Task: estimate the r²SCAN+rVV10 result for O2 S1 Se1 Zr2 (space group P4/nmm).
Answer: shear modulus 57 GPa and Young's modulus 138 GPa

Q: What does DFT (r2SCAN) give for Cr1 Ge6 Sn6 Te13 (space group R3)?
A: The shear modulus is 19 GPa and the Young's modulus is 47 GPa.

Task: estimate the DFT (r2SCAN) result for Lu2 Se4 Zn1 (space group P63mc).
Answer: shear modulus 29 GPa and Young's modulus 75 GPa

Task: estimate the DFT (r2SCAN) result for Ir1 Sn2 (space group Fm-3m).
Answer: shear modulus 36 GPa and Young's modulus 99 GPa